formula, space group, method, result
orthorhombic W2S3Se, Imm2, DFT (LDA), density of states within about 0.4 eV of the Fermi level 0.456 states/eV per atom
Ti3Te5Se, P31m, r2SCAN+rVV10, density of states within about 0.4 eV of the Fermi level 0.439 states/eV per atom; energy of mixing from TiTe2 and TiSe2 in the P-3m1 structure 5.635 meV/atom